Simulation summary

[rev-vdW-DF2] unmodified nickel (111), ordered monolayer of the carboxylic acid C11H5F17O2 (R-COOH → RCOO* + ½ H2, R = 1H,1H,2H,2H-perfluorodecyl), Γ = 2.4 molecules nm⁻², 1/cell (remark: this kind of calculation missed its lab check; such changes were mostly too negative): work function shift ΔΦ on coating = 0.35 eV